Calculated properties

formula; system; method; remark; log10 of an upper bound on the high-pressure rate constant in s⁻¹ (200 °C); log10 of an upper bound on the high-pressure rate constant in s⁻¹ (300 °C); log10 of an upper bound on the high-pressure rate constant in s⁻¹ (400 °C)
the gas-phase reaction VO(OiPr)3 → V(OiPr)3 + O; -; a collision-limit estimate on ωB97M-V//PBE0-D3(BJ); "not checked against measurements; the functionals disagree widely"; -42.6; -31.7; -24.1
gas-phase reaction SiH3(vinyl) → SiH3 + vinyl; -; a collision-limit estimate on PBE0-D3(BJ); not checked against measurements; -24.1; -16.6; -11.4
the gas-phase reaction GeH3Br → GeH2Br + H; -; a collision-limit estimate on ωB97M(2)//PBE0-D3(BJ); not checked against measurements; -21.1; -14.4; -9.7
gas-phase reaction TiCl3(OtBu) → TiCl3 + OtBu; -; a collision-limit estimate on ωB97M(2)//PBE0-D3(BJ); not checked against measurements; -27.8; -19.6; -13.9
gas-phase reaction SnCl2(thf) → SnCl2 + THF; thf: tetrahydrofuran; a collision-limit estimate on ωB97M-V//PBE0-D3(BJ); not checked against measurements; 9.0; 10.6; 11.8
gas-phase reaction MoCpEt(CO)3 → MoCpEt(CO)2 + CO; -; a collision-limit estimate on ωB97M(2)//PBE0-D3(BJ); not checked against measurements; 7.7; 9.5; 10.7
gas-phase reaction GeMe3(OEt) → GeMe2(OEt) + Me; -; a collision-limit estimate on CCSD(T)//PBE0-D3(BJ); not checked against measurements; -18.5; -12.0; -7.4
gas-phase reaction [BH2(vinyl)]2 → 2 BH2(vinyl); -; a collision-limit estimate on CCSD(T)//PBE0-D3(BJ); not checked against measurements; 6.4; 8.6; 10.3